First-principles data

rVV10 gives La3Ag5Zn6 in C2/m an electronic DOS in a window of about ±0.4 eV centered on the Fermi energy of 0.605 states/eV per atom.
r²SCAN predicts that Gd substituting for Ti in TiS in P63/mmc (1 in 18) has an electronic DOS in a window of about ±0.4 eV centered on the Fermi energy of 0.592 states/eV per atom, a degree of spin polarisation around EF of 2.75 %, a net spin magnetic moment per cell of 6.375 Bohr magnetons and a highest spin magnetic moment among all atomic sites of 6.826 Bohr magnetons.
HSE predicts that Ni12P5 in P-1 has an electronic DOS in a window of about ±0.4 eV centered on the Fermi energy of 0.370 states/eV per atom.
GGA-PBEsol gives V9Mo2 in C2/m an electronic DOS in a window of about ±0.4 eV centered on the Fermi energy of 1.346 states/eV per atom.
r²SCAN gives Co_Pd in δ-Pd2Al3 in P-3m1 (site fraction 1/18) (remark: doubtful: the average over energy may be far from the value at the Fermi level itself, and can even change the other way) an electronic DOS in a window of about ±0.4 eV centered on the Fermi energy of 0.232 states/eV per atom.
GGA-PBEsol gives Sn_Ga in MnCu2Ga in P4/mmm (site fraction 1/8) an electronic DOS in a window of about ±0.4 eV centered on the Fermi energy of 0.427 states/eV per atom, a degree of spin polarisation around EF of -2.76 %, a net spin magnetic moment per cell of 0.207 Bohr magnetons and a highest spin magnetic moment among all atomic sites of 2.891 Bohr magnetons.
GGA-PBEsol predicts that Cd_Pd (11-fold site) in ZrPd6Si4 in P-6m2 (site fraction 1/36) has an electronic DOS in a window of about ±0.4 eV centered on the Fermi energy of 0.389 states/eV per atom.
DFT-LDA gives PtAuAl2 in P2_1/c an electronic DOS in a window of about ±0.4 eV centered on the Fermi energy of 0.237 states/eV per atom.